{"compound": "tribarium silicate", "space_group": "I4/mcm, tetragonal", "method": "G0W0@r2SCAN, before the exciton", "calculated band gap by G0W0, before the exciton [eV]": 5.76}